r2SCAN gives Al$_4$Co$_5$Ga (P4/mmm) an avg. on-site spring constant k of Co of 190 N/m, an avg. on-site spring constant k of Ga of 176 N/m and an avg. on-site spring constant k of Al of 181 N/m.

r2SCAN gives AgTa3O8 (Ibam) an avg. on-site spring constant k of Ag of 41 N/m, an avg. on-site spring constant k of Ta of 478 N/m and an avg. on-site spring constant k of O of 250 N/m.

r²SCAN+U gives CoCrFeO$_4$ (Imma) an avg. on-site spring constant k of Co of 212 N/m, an avg. on-site spring constant k of Fe of 294 N/m, an avg. on-site spring constant k of Cr of 347 N/m and an avg. on-site spring constant k of O of 215 N/m.

r2SCAN predicts that Ag2BeGeO4 (I-4) has an avg. on-site spring constant k of Ag of 56 N/m, an avg. on-site spring constant k of Be of 218 N/m, an avg. on-site spring constant k of Ge of 556 N/m and an avg. on-site spring constant k of O of 249 N/m.

r²SCAN+rVV10 predicts that CuRbSe$_4$Sm$_2$ (Cmcm) has an avg. on-site spring constant k of Rb of 41 N/m, an avg. on-site spring constant k of Sm of 114 N/m, an avg. on-site spring constant k of Cu of 55 N/m and an avg. on-site spring constant k of Se of 101 N/m.

r2SCAN predicts that CaTaF7 (P21/m) has an avg. on-site spring constant k of Ca of 85 N/m, an avg. on-site spring constant k of Ta of 736 N/m and an avg. on-site spring constant k of F of 155 N/m.

r²SCAN+U gives F$_4$NaTi (Pbcn) an avg. on-site spring constant k of Na of 60 N/m, an avg. on-site spring constant k of Ti of 364 N/m and an avg. on-site spring constant k of F of 118 N/m.

r2SCAN predicts that spinel Al$_2$Se$_4$Zn has an avg. on-site spring constant k of Zn of 91 N/m, an avg. on-site spring constant k of Al of 120 N/m and an avg. on-site spring constant k of Se of 136 N/m.

r2SCAN predicts that Ba$_2$InO$_6$Os (Fm$\bar{3}$m) has an avg. on-site spring constant k of Ba of 102 N/m, an avg. on-site spring constant k of In of 268 N/m, an avg. on-site spring constant k of Os of 596 N/m and an avg. on-site spring constant k of O of 170 N/m.

r2SCAN gives Au2S (Pn-3m) an avg. on-site spring constant k of Au of 126 N/m and an avg. on-site spring constant k of S of 262 N/m.

r2SCAN predicts that SrSn4 (Cmcm) has an avg. on-site spring constant k of Sr of 57 N/m and an avg. on-site spring constant k of Sn of 50 N/m.

r2SCAN gives Bi$_2$O$_{10}$STe$_2$ (C2/c) an avg. on-site spring constant k of Bi of 183 N/m, an avg. on-site spring constant k of Te of 468 N/m, an avg. on-site spring constant k of S of 1157 N/m and an avg. on-site spring constant k of O of 253 N/m.

r2SCAN gives AuCoS$_2$ (P6$_3$/mmc) an avg. on-site spring constant k of Co of 289 N/m, an avg. on-site spring constant k of Au of 112 N/m and an avg. on-site spring constant k of S of 229 N/m.

r²SCAN+rVV10 predicts that ZnInGaTe4 (I-4) has an avg. on-site spring constant k of Zn of 83 N/m, an avg. on-site spring constant k of In of 118 N/m, an avg. on-site spring constant k of Ga of 125 N/m and an avg. on-site spring constant k of Te of 108 N/m.

r²SCAN+U predicts that Ba2FeSbO6 (Fm-3m) has an avg. on-site spring constant k of Ba of 130 N/m, an avg. on-site spring constant k of Fe of 182 N/m, an avg. on-site spring constant k of Sb of 524 N/m and an avg. on-site spring constant k of O of 160 N/m.

r2SCAN predicts that Na$_2$O$_4$SiZn (Pc) has an avg. on-site spring constant k of Na of 67 N/m, an avg. on-site spring constant k of Zn of 192 N/m, an avg. on-site spring constant k of Si of 720 N/m and an avg. on-site spring constant k of O of 279 N/m.

r²SCAN+rVV10 predicts that MgSb4Te7 (P-3m1) has an avg. on-site spring constant k of Mg of 46 N/m, an avg. on-site spring constant k of Sb of 71 N/m and an avg. on-site spring constant k of Te of 67 N/m.

r²SCAN+U gives MgNiO$_8$P$_2$Sr (P$\bar{1}$) an avg. on-site spring constant k of Sr of 106 N/m, an avg. on-site spring constant k of Mg of 161 N/m, an avg. on-site spring constant k of Ni of 213 N/m, an avg. on-site spring constant k of P of 1009 N/m and an avg. on-site spring constant k of O of 339 N/m.

r2SCAN gives O$_{11}$Te$_4$Y$_2$ (C2/c) an avg. on-site spring constant k of Y of 205 N/m, an avg. on-site spring constant k of Te of 466 N/m and an avg. on-site spring constant k of O of 203 N/m.

r²SCAN+U predicts that DyCrTeO6 (P-31c) has an avg. on-site spring constant k of Dy of 184 N/m, an avg. on-site spring constant k of Cr of 402 N/m, an avg. on-site spring constant k of Te of 754 N/m and an avg. on-site spring constant k of O of 239 N/m.

r2SCAN gives AsSc$_4$Te$_3$ (Cmmm) an avg. on-site spring constant k of Sc of 85 N/m, an avg. on-site spring constant k of As of 152 N/m and an avg. on-site spring constant k of Te of 105 N/m.

r²SCAN+rVV10 gives La3AgGeTe7 (P63) an avg. on-site spring constant k of Ag of 70 N/m, an avg. on-site spring constant k of La of 84 N/m, an avg. on-site spring constant k of Ge of 164 N/m and an avg. on-site spring constant k of Te of 89 N/m.

r2SCAN gives Al$_3$CuP$_2$Se$_2$ (P$\bar{4}$m2) an avg. on-site spring constant k of Cu of 66 N/m, an avg. on-site spring constant k of Al of 173 N/m, an avg. on-site spring constant k of P of 198 N/m and an avg. on-site spring constant k of Se of 152 N/m.

r2SCAN predicts that BaC$_2$ (C2/c) has an avg. on-site spring constant k of Ba of 73 N/m and an avg. on-site spring constant k of C of 449 N/m.